When ThSiTe (I4/mmm) is calculated with r2SCAN+rVV10, the min ω_opt(Γ) is -203 cm⁻¹ and the highest Γ-point phonon frequency without LO–TO splitting is 304 cm⁻¹.
When NbOBr2 (C2) is calculated with r²SCAN, the calculated Kane energy at the minimum direct band gap is 0.00 eV.
When BiAlTe (No. 166) is calculated with HSE06+D3, the calculated min. direct gap is 0.55 eV and the mass per unit volume is 6.38 g/cm^3.
When NaBeSb (No. 194) is calculated with r2SCAN+rVV10, the calculated Kane energy at the minimum direct band gap is 1.06 eV.